trigonal yttrium zirconium nitride (Y2ZrN3) [P-3m1] by BLYP → density of states within about 0.2 eV of the Fermi level 0.204 states/eV per atom
Ca2Au3Si [Pmm2] by vdW-DF-cx → density of states within about 0.2 eV of the Fermi level 0.378 states/eV per atom
tetragonal Zr-Hf-Mo compound ZrHf2Mo [P4/mmm] by LDA (VWN) → density of states within about 0.2 eV of the Fermi level 1.527 states/eV per atom, mean Fermi velocity 3.375 10⁵ m/s
trigonal Ba-Ca-Au-Zn compound BaCaAu2Zn2 [P-3m1] by r²SCAN+SOC → density of states within about 0.2 eV of the Fermi level 0.534 states/eV per atom
CsCl-type VRu, -1% biaxial strain in the (111) plane by SCAN+rVV10 → density of states within about 0.2 eV of the Fermi level 1.428 states/eV per atom, mean Fermi velocity 3.319 10⁵ m/s, energy relative to the unstrained cell 2.716 meV/atom, mean in-plane stress, positive in tension -3.228 GPa
Cu3Au-type HfPt3, -0.75% biaxial strain in the (001) plane by r²SCAN+D3(BJ)-ATM+SOC → density of states within about 0.2 eV of the Fermi level 0.052 states/eV per atom, energy relative to the unstrained cell 2.267 meV/atom, mean in-plane stress, positive in tension -3.083 GPa
tetragonal Cu-Au-Zn compound Cu3AuZn4 [P4/mmm] by WC → density of states within about 0.2 eV of the Fermi level 0.253 states/eV per atom
tetragonal Sc-Cu-Al compound ScCuAl2 [P4/mmm] by revTPSS → density of states within about 0.2 eV of the Fermi level 0.517 states/eV per atom, mean Fermi velocity 5.593 10⁵ m/s